First-principles data

Q: What does r²SCAN give for the (11-1) facet of GaMg2Pd2 (space group No. 15) (remark: perhaps lowered by a distortion)?
A: The surface energy is 1.1 J/m².